Calculated properties

Ta8Tc (space group I4/mmm) by r2SCAN+rVV10 => formation energy -0.13 eV per atom
Ti6Ga4N (space group C2221) by DFT (r2SCAN) => formation energy -0.71 eV per atom
Hf2TiCo2Si3 (space group #63) by DFT (r2SCAN) => formation energy -0.79 eV per atom
SrZn2O3 (space group #36) by PBE0 => formation energy -1.96 eV per atom
MgPt5As (space group P4/mmm) by DFT (r2SCAN) => formation energy -0.54 eV per atom
Hg2CdS3 (space group #9) by DFT (r2SCAN) => formation energy -0.41 eV per atom
Ag3HfTe4 (space group P-43m) by DFT (r2SCAN) => formation energy -0.38 eV per atom
CsCdI3 (space group #194) by r2SCAN+rVV10 => formation energy -1.15 eV per atom
NiPt5 (space group Cmmm) by DFT (r2SCAN) => formation energy -0.07 eV per atom
CoPd2F9 (space group #147) by DFT (r2SCAN) => formation energy -1.71 eV per atom
Tm5Cd3 (space group #193) by DFT (r2SCAN) => formation energy -0.21 eV per atom
Na2Zn2Si2O7 (space group #40) by DFT (r2SCAN) => formation energy -2.42 eV per atom
Pr5Ir2O12 (space group C2/m) by DFT (r2SCAN) => formation energy -2.72 eV per atom
KAg3Te2 (space group #12) by r2SCAN+rVV10 => formation energy -0.44 eV per atom
Ho3Mg8 (space group #166) by r2SCAN+rVV10 => formation energy -0.06 eV per atom
two-layer pseudowollastonite (CaSiO3) by r2SCANh => formation energy -3.28 eV per atom [measured: formation enthalpy = -1578 kJ/mol (α, pseudowollastonite, 298 K)]
LaNi2B2 (space group #139) by DFT (r2SCAN) => formation energy -0.40 eV per atom
BaCaCoN2 (space group #12) by DFT (r2SCAN) => formation energy -0.66 eV per atom
Sc2CoAl4Si2 (space group #139) by DFT (r2SCAN) => formation energy -0.58 eV per atom
CaLaFeMoO6 (space group #7) by r2SCAN+U => formation energy -2.73 eV per atom
Ca4MgSn3 (space group #140) by r2SCAN+rVV10 => formation energy -0.69 eV per atom
Cd2SeS (space group #115) by hybrid DFT (HSE06) => formation energy -0.76 eV per atom
Ca4TiN4 (space group #2) by hybrid DFT (HSE06) => formation energy -1.17 eV per atom
Sc6NbO12 (space group #148) by DFT (r2SCAN) => formation energy -3.53 eV per atom